First-principles data

1. P63/mmc Al5C3N(0001) on Cmcm Ta3N5(110): r2SCAN+rVV10 work of interfacial separation 1.81 J m⁻², smallest cross-interface atomic separation 1.88 angstrom, interface dipole barrier -0.986 eV
2. cubic TiN(100)/antiperovskite Na₃OCl(100): r2SCAN+rVV10 (remark: this method failed a lab check: work of separation) work of interfacial separation 1.66 J m⁻²
3. tetragonal Mo₅Ge₃(110)/cubic RuAl(110): r2SCAN+rVV10 work of interfacial separation 3.91 J m⁻², smallest cross-interface atomic separation 2.31 angstrom, work function of Mo₅Ge₃ minus that of RuAl -0.381 eV
4. cubic NaBr(110)/monoclinic Cu₂SiS₃(010): r2SCAN+rVV10 work of interfacial separation 0.346 J m⁻², smallest cross-interface atomic separation 2.36 angstrom, interface dipole barrier -1.04 eV
5. Pnma SnS(100) on Pnnm InS(010): r2SCAN+rVV10 work of interfacial separation 0.625 J m⁻², smallest cross-interface atomic separation 2.52 angstrom, interface dipole barrier -1.73 eV
6. cubic PbTe(100)/orthorhombic Ca₂SnO₄(010): r2SCAN+rVV10 work of interfacial separation 0.769 J m⁻², smallest cross-interface atomic separation 2.35 angstrom, interface dipole barrier 1.94 eV
7. R3m InSe(0001) on Fdd2 Ag2O3(110): r2SCAN+rVV10 work of interfacial separation 1.01 J m⁻², smallest cross-interface atomic separation 1.72 angstrom, interface dipole barrier -1.44 eV
8. TiSi₂(111) [Fddd]/hexagonal Si₃N₄(10-10), lattice match 2: r2SCAN+rVV10 (remark: this method failed a lab check: work of separation) work of interfacial separation 2.02 J m⁻²
9. Pm-3m LaZn(110) on I-42d AgInTe2(110): r2SCAN+rVV10 (remark: this method failed a lab check: work of separation) work of interfacial separation 1.81 J m⁻²
10. cubic LaSn₃(100)/monoclinic HfO₂(11-1): r2SCAN+rVV10 (remark: this method failed a lab check: work of separation) work of interfacial separation 1.12 J m⁻²
11. I41/amd Sn(110) on Pm-3m ZrRu(100), fit 2: r2SCAN+rVV10 work of interfacial separation 3.77 J m⁻², smallest cross-interface atomic separation 2.77 angstrom, work function of Sn minus that of ZrRu 0.434 eV
12. perovskite YScO₃(100)/orthorhombic perovskite NaMgF₃(001): r2SCAN+rVV10 work of interfacial separation 2.15 J m⁻², smallest cross-interface atomic separation 1.99 angstrom, interface dipole barrier 0.566 eV
13. fcc Al(111)/tetragonal Ca₃BN₃(110): r2SCAN+rVV10 (remark: this method failed a lab check: work of separation) work of interfacial separation 1.14 J m⁻²
14. D03 LaMg₃(110)/tetragonal PdHg(101): r2SCAN+rVV10 work of interfacial separation 2.27 J m⁻², smallest cross-interface atomic separation 2.54 angstrom, work function of LaMg₃ minus that of PdHg -1.13 eV
15. cubic BaTe(100)/cubic NaF(100): r2SCAN+rVV10 work of interfacial separation 0.313 J m⁻², smallest cross-interface atomic separation 2.87 angstrom, interface dipole barrier 1.10 eV
16. Fm-3m Au(100) on P4/nmm BaHfN2(001): r2SCAN+rVV10 (remark: this method failed a lab check: work of separation) work of interfacial separation 0.995 J m⁻²
17. fcc Rh(110)/trigonal Si₃N₄(10-10): r2SCAN+rVV10 (remark: this method failed a lab check: work of separation) work of interfacial separation 3.06 J m⁻²
18. I4/mmm In(001) on P42/mnm IrO2(101), fit 4: r2SCAN+rVV10 work of interfacial separation 2.50 J m⁻², smallest cross-interface atomic separation 2.19 angstrom, work function of In minus that of IrO₂ -1.32 eV
19. orthorhombic Ag₂SeO₄(001)/rhombohedral InSe(0001): r2SCAN+rVV10 work of interfacial separation 0.335 J m⁻², smallest cross-interface atomic separation 2.93 angstrom, interface dipole barrier 0.733 eV
20. hexagonal WS₂(0001)/trigonal CaMg₂As₂(0001): r2SCAN+rVV10 work of interfacial separation 0.414 J m⁻², smallest cross-interface atomic separation 2.81 angstrom, interface dipole barrier 0.660 eV
21. monoclinic MoO₂(100)/fcc Au(111): r2SCAN+rVV10 work of interfacial separation 1.09 J m⁻², smallest cross-interface atomic separation 2.31 angstrom, work function of MoO₂ minus that of Au -0.878 eV
22. rhombohedral KErTe₂(0001)/rhombohedral NaScO₂(10-14), lattice match 2: r2SCAN+rVV10 work of interfacial separation 0.237 J m⁻², smallest cross-interface atomic separation 2.84 angstrom, interface dipole barrier -0.502 eV
23. cubic ZrN(100)/cubic ThN(100): r2SCAN+rVV10 work of interfacial separation 1.37 J m⁻², smallest cross-interface atomic separation 2.23 angstrom, work function of ZrN minus that of ThN -0.279 eV
24. bcc Na(110)/hexagonal Sr(0001), lattice match 4: r2SCAN+rVV10 work of interfacial separation 0.615 J m⁻², smallest cross-interface atomic separation 3.67 angstrom, work function of Na minus that of Sr 0.0441 eV
25. hexagonal MoC(10-10)/fcc Al(100), lattice match 3: r2SCAN+rVV10 work of interfacial separation 3.38 J m⁻², smallest cross-interface atomic separation 1.93 angstrom, work function of MoC minus that of Al 1.15 eV
26. orthorhombic PbCl₂(001)/cubic Si(100), lattice match 2: r2SCAN+rVV10 work of interfacial separation 0.902 J m⁻², smallest cross-interface atomic separation 2.12 angstrom, interface dipole barrier -0.658 eV
27. tetragonal MnIr(110)/hexagonal CdS(10-10): r2SCAN+rVV10 (remark: this method failed a lab check: work of separation) work of interfacial separation 1.76 J m⁻²
28. marcasite-type CuSe₂(010)/TiSi₂(010) [Cmcm]: r2SCAN+rVV10 work of interfacial separation 2.19 J m⁻², smallest cross-interface atomic separation 2.31 angstrom, work function of CuSe₂ minus that of TiSi₂ 1.18 eV
29. fcc Ag(110)/orthorhombic Sr₂SnS₄(010): r2SCAN+rVV10 (remark: this method failed a lab check: work of separation) work of interfacial separation 0.719 J m⁻²
30. I4/mmm In(101) on I4/mmm ZrAl3(001), fit 2: r2SCAN+rVV10 work of interfacial separation 1.94 J m⁻², smallest cross-interface atomic separation 2.88 angstrom, work function of In minus that of ZrAl₃ -0.242 eV
31. hexagonal PrBr₃(10-11)/cubic BaSnO₃(100): r2SCAN+rVV10 work of interfacial separation 0.501 J m⁻², smallest cross-interface atomic separation 2.17 angstrom, interface dipole barrier 1.16 eV
32. cubic CdS(110)/tetragonal SrO₂(001): r2SCAN+rVV10 work of interfacial separation 0.364 J m⁻², smallest cross-interface atomic separation 2.63 angstrom, interface dipole barrier 0.762 eV